Simulation summary

When SrNiBN (space group P4/nmm) is calculated with r2SCAN, the abs(C_Q) for Ni is 9.45 MHz, the position of the highest-frequency peak in the nickel NQR spectrum is 4.72 MHz, the electric field gradient V_zz at B is -2.19 ×10²¹ V/m², the η_Q(B) is 0.00, the abs(C_Q) for B is 2.15 MHz and the position of the highest-frequency peak in the boron NQR spectrum is 1.07 MHz.
When KCuPd₂F₈ (space group P1̄) is calculated with r2SCAN, the cell volume per atom is 14.5 Å3/atom.
We ran r2SCAN on Sc₃Ir₂Ag (space group P4/mmm) and found that its modulus of rigidity (G) is 58.9 GPa, its Young's modulus is 153 GPa, its transverse contraction ratio is 0.30, its mass per unit volume is 9.80 g/cc, its bulk modulus under hydrostatic loading is 129 GPa and its A^U is 0.26.
We ran r2SCAN+U on BiNiPaO₆ (space group P312) and found that its ΔE_f is -2.18 eV atom⁻¹.
We ran r2SCAN on NiBi₂ (space group C2/m) and found that its bare plasma frequency ω_pl is 4.14 eV, its RMS Fermi velocity is 5.83 ×10⁵ m/s, its λ × ρ_0 is 17.6 ×10⁻¹⁶ Ω m², its smallest intraband plasma frequency is 3.43 eV, its highest plasma frequency ω_p in any direction is 4.79 eV and its best-axis ρλ is 13.0 ×10⁻¹⁶ Ω m².
We ran r2SCAN on Ca3Co2Ga3 (space group C2/m) and found that its 3d-projected electron count per Co site in the occupied bands is 8.0, its E_F-referenced center of mass of the occupied Co 3d partial DOS is -2.00 eV, its 4s-projected electron count per Ga site in the occupied bands is 1.5, its E_F-referenced center of mass of the occupied Ga 4s partial DOS is -6.10 eV, its 4p-projected electron count per Ga site in the occupied bands is 2.7 and its E_F-referenced center of mass of the occupied Ga 4p partial DOS is -1.91 eV.
When Na₄Sb₃AsSe₈ (space group R3̄m) is calculated with r2SCAN+rVV10, the cell volume per atom is 24.7 Å3/atom.
We ran r2SCAN shifted to the HSE06 gap on Cs₃NiH₅ (space group P4/mbm) and found that its index of refraction at 589 nm for light polarized perpendicular to the c-axis is 1.83 and its n (E ∥ c, λ = 589 nm) is 1.82.